- silicon(IV) oxide (SiO<sub>2</sub>) [Cmcm]: HSE06 theoretical band gap E<sub>g</sub> 7.18 eV; vs lab value: SiO2 (amorphous, fused silica): band gap = 9.0 eV (298 K)
- Hf2ON2 [P1]: HSE06 theoretical band gap E<sub>g</sub> 2.04 eV
- Ag2SO3 [P21/c]: GW (G0W0 from r2SCAN) theoretical band gap E<sub>g</sub> 3.87 eV; vs lab value: optical gap = 3.31 eV (powder, UV-vis diffuse reflectance)
- LiSrP [P-6m2]: HSE06 theoretical band gap E<sub>g</sub> 1.43 eV
- LiSrNpO<sub>5</sub> [C2/c]: r2SCAN theoretical band gap E<sub>g</sub> 1.26 eV
- BiCdI [P21/m]: HSE06 theoretical band gap E<sub>g</sub> 1.13 eV
- Rh7Sn3B2 [Cmmm]: r2SCAN theoretical band gap E<sub>g</sub> 0.00 eV
- C14H14Cl2CoN4 [P21]: HSE06 theoretical band gap E<sub>g</sub> 4.38 eV
- K₂ThI₂Br₄ [I4/mmm]: HSE06 theoretical band gap E<sub>g</sub> 4.61 eV
- BaSe2F10 [C2/c]: HSE06 theoretical band gap E<sub>g</sub> 6.42 eV
- atacamite (dicopper chloride trihydroxide): r2SCAN theoretical band gap E<sub>g</sub> 1.10 eV
- Ca<sub>2</sub>P [I4/mmm]: HSE06 theoretical band gap E<sub>g</sub> 0.29 eV
- Cs2NdSmSe4 [P2/m]: r2SCAN+rVV10 (remark: 4f levels left out) theoretical band gap E<sub>g</sub> 2.07 eV
- Ba<sub>2</sub>Cu<sub>2</sub>FeF<sub>11</sub> [P3<sub>2</sub>]: HSE06 theoretical band gap E<sub>g</sub> 4.84 eV
- K3PuSi2O7 [Cmcm]: r2SCAN theoretical band gap E<sub>g</sub> 1.13 eV
- Fe<sub>2</sub>Ni<sub>3</sub>Zn [P4/mmm]: r2SCAN theoretical band gap E<sub>g</sub> 0.00 eV
- Sn<sub>2</sub>IF<sub>3</sub> [C222<sub>1</sub>]: HSE06 theoretical band gap E<sub>g</sub> 3.29 eV
- K<sub>5</sub>U<sub>2</sub>O<sub>4</sub>F<sub>9</sub> [C2/c]: HSE06 theoretical band gap E<sub>g</sub> 5.16 eV
- Ca<sub>2</sub>MgGe<sub>2</sub> [P4/mbm]: r2SCAN theoretical band gap E<sub>g</sub> 0.00 eV
- K<sub>3</sub>Tb<sub>2</sub>ScS<sub>6</sub> [C2/m]: HSE06 (remark: 4f levels left out) theoretical band gap E<sub>g</sub> 3.05 eV
- Ag<sub>2</sub>IrF<sub>6</sub> [C2/m]: HSE06 theoretical band gap E<sub>g</sub> 1.68 eV
- FrMoF<sub>6</sub> [Immm]: HSE06 theoretical band gap E<sub>g</sub> 2.26 eV
- Cu<sub>2</sub>FeAsO<sub>6</sub> [P1]: HSE06 theoretical band gap E<sub>g</sub> 2.72 eV
- AgPSe2 [P212121]: HSE06 theoretical band gap E<sub>g</sub> 1.91 eV
- NaMn<sub>2</sub>Te<sub>4</sub> [R-3m]: HSE06 theoretical band gap E<sub>g</sub> 0.00 eV
- Cs<sub>3</sub>As<sub>2</sub>Cl<sub>9</sub> [P-3m1]: HSE06 theoretical band gap E<sub>g</sub> 3.20 eV
- C<sub>26</sub>H<sub>28</sub>Cl<sub>2</sub>CuN<sub>4</sub>Se<sub>4</sub> [P-1]: HSE06 theoretical band gap E<sub>g</sub> 2.81 eV
- TeSe<sub>2</sub> [C2]: HSE06 theoretical band gap E<sub>g</sub> 1.17 eV
- Ba<sub>8</sub>Ti<sub>3</sub>Nb<sub>4</sub>O<sub>24</sub> [P3m1]: r2SCAN theoretical band gap E<sub>g</sub> 2.50 eV
- Li<sub>4</sub>Y<sub>3</sub>SbSe<sub>8</sub> [R-3m]: HSE06 theoretical band gap E<sub>g</sub> 2.13 eV
- Y<sub>5</sub>Mg<sub>4</sub>Ru<sub>4</sub> [I4/m]: r2SCAN theoretical band gap E<sub>g</sub> 0.00 eV
- K2ThBr8 [C2/m]: r2SCAN+rVV10 theoretical band gap E<sub>g</sub> 2.32 eV